r²SCAN on r²SCAN+rVV10 geometries run on substitutionally doped 2H-MoTe2 (P63/mmc, F on Te, site fraction 6.25%, N_F = 1.6×10²¹ cm⁻³), bulk van der Waals crystal, ordered neutral dopants, lattice fixed at undoped-host r2SCAN+rVV10 values, 3m site, without spin-orbit coupling (remark: not checked against measurements; another form is close in energy, and other methods may prefer it) finished: computed change in the band gap on doping (between the host-like band edges) = 0.300 eV
LAK on r²SCAN geometries run on a-In-Ga-O (cation ratio In:Ga = 1:5), O atom (bonded to 3 Ga; 3.58 Å from the defect) at interstitial H (charge +1; as a hydroxyl; nearest metals Ga at 2.4 Å, Ga at 2.6 Å, Ga at 2.7 Å, In at 2.8 Å and In at 2.9 Å) (remark: such values missed their lab check; a learned potential made the glass) finished: quadrupole coupling C_Q of ¹⁷O = 4.98 MHz
r²SCAN ΔSCF on r²SCAN+rVV10 geometries run on 0.25 ML O(fcc)/Ir(111)-(2×2), C atom (in C10H10Co2O4; bonded to O and Co, and to Ir of the surface) of reacted dicobalt hexacarbonyl tert-butylacetylene (split into C10H10Co2O4 (on Ir), CO (on Ir and O) and CO2 (with O from the slab, with no bond to the surface)), adsorbate coverage of 0.98 per nm² (remark: not checked against measurements; other products may be lower) finished: core-level C 1s binding-energy shift (relative to C bonded to O and Co in gaseous CCTBA, a mean over 6 such atoms, after adding the adsorbate-free surface's work function) = -1.92 eV, initial-state part of the C 1s shift (relative to C bonded to O and Co in gaseous CCTBA, a mean over 6 such atoms, after adding the adsorbate-free surface's work function) = 0.91 eV, final-state (screening) part of the C 1s shift (relative to C bonded to O and Co in gaseous CCTBA, a mean over 6 such atoms, after adding the adsorbate-free surface's work function) = -2.83 eV
r²SCAN+rVV10 run on Ba,Mo-codoped polar orthorhombic ZrO2 (Pca2₁) with 3.12% Ba and 3.12% Mo on the cation sites, zero external stress, random alloy modelled by one Zr30BaMoO64 SQS finished: effective coordination number of Ba = 7.0, mean bond length of Ba = 2.496 Å, effective coordination number of Zr = 6.6, mean bond length of Zr = 2.144 Å, effective coordination number of Mo = 5.7, mean bond length of Mo = 1.949 Å
r²SCAN run on ordered Hf0.5Zr0.5O2 (No. 7), La_{Zr}-Al_{Zr} associate, polar orthorhombic phase, Hf and Zr in alternate (001) planes, charge -2, atom: Al with 5 O at 1.83 to 2.12 Å, part of the defect finished: Bader charge of Al (ground state) = 2.50 e
ωB97M-V with measured sublimation enthalpies and rev-vdW-DF2's formation energy of the solid run on balanced reaction 5 Ti(C6H6)2 + 3 Si2H6 → Ti5Si3 + 10 C6H6 + 3 H2 + 3 SiH4 (solid Ti5Si3, all other species gaseous) (remark: this method missed its lab check) finished: reaction enthalpy at 298 K = -11.36 eV
HSE06-D3(BJ)//r²SCAN+rVV10 run on clean (010)-oriented β-Ga2O3 slab, reaction GaCl3* + TMEDA(g) → GaCl3(TMEDA)* (TMEDA = tetramethylethylenediamine) at a top Ga atom (originally bonded to 3 O), cell area 1.37 nm² (remark: not checked against measurements; a state may be metastable; the surface is metastable, as it has a lower form) finished: reaction energy of the ligand's uptake = -1.46 eV
LAK on r²SCAN geometries run on a-In-Ga-O (cation ratio In:Ga = 1:1), In atom (bonded to 6 O; 2.87 Å from the defect) at interstitial H (charge +1; as a hydroxyl; nearest metals Ga at 2.3 Å, Ga at 2.4 Å, Ga at 2.7 Å, Ga at 2.8 Å and In at 2.9 Å) (remark: such values missed their lab check, which had only other elements; a learned potential made the glass) finished: quadrupole coupling C_Q of ¹¹⁵In = 154 MHz
r²SCAN run on am-In2O3, In atom (bonded to 4 O at 1.99 to 2.15 Å), defect-free, melt-quenched sample 7 (remark: such values missed their lab check, which had only other elements; a learned potential made the glass) finished: quadrupole coupling C_Q of ¹¹⁵In = 297 MHz, field-gradient asymmetry η = 0.74
r²SCAN-D4/SMD//B3LYP-D4 run on reaction SiF3-OTi(OH)3 + HF + H3O⁺ (aqueous Si–O cleavage, Ti silicate cluster model), 3 extra explicit H2O, [preassociated etchant] = 1 M, associative mechanism (remark: this method missed its lab check; includes the metal's uptake of water; the metal may hold too few waters; forms with a further bridge, which can be much lower, were left out) finished: Gibbs energy of the product complex relative to the separated reactants (25 °C) = -10.0 kJ/mol
r²SCAN run on Ta2N (No. 164), freestanding [2-1-10]-oriented nanowire, 0.47 nm in diameter,, 4 atoms per unit cell, composition Ta2N2 (remark: not checked against measurements; magnetic here, unlike the bulk, perhaps spuriously) finished: excess energy over the bulk crystal (0 K, surplus atoms referred to N2) = 1.378 eV/atom, excess energy per nominal surface area (0 K, surplus atoms referred to N2) = 1.94 J/m²
optB86b-vdW on r²SCAN geometries run on ZrB2 (No. 191), vacancy-mediated migration of Ta, substitutional on the Zr site, paired with V_Zr (remark: not checked against measurements; may not be converged with the cell's size) finished: solute-vacancy binding energy (positive if they attract) = 0.36 eV
HSE06 run on ordered In0.5Al0.5P (No. 115), point defect Ce_{Al}, chemical potentials referenced to the elemental phases (remark: a hybrid suits this metal reservoir poorly; not checked against measurements) finished: formation energy with Fermi level in mid gap = -0.76 eV, most stable charge with Fermi level in mid gap = 0.00 e, formation energy with Fermi level at valence band top (charge 0) = -0.76 eV
HSE06 ΔSCF on r²SCAN+rVV10 geometries run on Si(100)-2×1 surface saturated with H–Si–Si–OH dimers, all oriented the same way within a row, Al atom (bonded to 3 N, and to O of the surface) of intact adsorbed Al(NMe2)3, adsorbate coverage of 0.85 per nm² (remark: not checked against measurements; the surface is metastable, as it has a lower form; at best metastable, as a reacted form is lower) finished: core-level Al 2p3/2 binding-energy shift (relative to Al bonded to 3 N in gaseous Al(NMe2)3) = -1.27 eV
rev-vdW-DF2 run on amorphous InGaZnO4 surface model (OH coverage = 6.9 nm⁻²), band of the O-H stretch of OH bonded to two Zn (one mode per cell) at the reacting site after the step O-H* + O-AlMe2* → (O)2AlMe* + CH4 (earlier: AlMe3 monomer binds at O-H and loses Me as CH4), simulation cell of 1.2 nm² (remark: one small patch, and a learned potential made the glass; the product may have lower forms) finished: mean length of the stretching bonds = 0.986 Å
rev-vdW-DF2 run on clean Al(111) single-crystal surface, ordered monolayer of the thiol C11H24OS (R-SH → RS* + ½ H2, R = 11-hydroxyundecyl), molecules packed at 3.63 per nm², 1 to a cell finished: number of gauche bonds in the tails = 0 per cell, mean number of bonds to the surface = 2 per molecule, mean bond length from the molecule's S to the surface's Al = 2.45 Å